Computed values

Compound & Case & Functional & Remark & Average bond length for the stretching mode [Å] \\
\hline
hydroxylated (101) face of α-cristobalite SiO$_{2}$ with 4.9 OH nm⁻² present as single silanols & band of the Si-O stretch of OH bonded to Si (mixed with the motion of the slab's own bonds; bend of OH bonded to Si; the higher in wavenumber of 2 such; 2 modes per cell) at the reacting site after the step O-H* + SiMe3(OEt) → O-SiMe2(OEt)* + CH4, 1.6 nm² cell & rev-vdW-DF2 & the product may have lower forms & 1.630 \\